First-principles data

crystal  symmetry  case  method  result
Nb₃S₂  I4/mmm  -  r²SCAN  volume per atom 18 Å³/atom
LaSc₃Se₆  P2₁/m  V_Se×  r²SCAN  change in total supercell magnetisation on introducing a vacancy 0.00 μ_B
CaInI3  Cmcm  -  r²SCAN  D_calc 4.42 g/cm^3; formation energy ΔE_cp relative to the most competing phases 14 meV per atom; cohesive energy 2.97 eV/atom
DyWB₄  Pbam  -  HSE  volume per atom 10 Å³/atom
Cd₄ZnTe₅  R3m  -  r2SCAN+rVV10  flatness of the minimum-surface-energy crystal shape 1; weighted surface energy of the Wulff shape 0.37 J/m²; ECS sphericity 0.90
Al2SiTe  I-42d  neutral Al vacancy, Al-rich  r²SCAN  formation energy 2.7 eV
Ni6SiB2  Immm  -  r²SCAN  net magnetization 0.0 μB/atom
Mn₃Si₄  I4/mmm  (110) surface  r²SCAN  electron work function 4.4 eV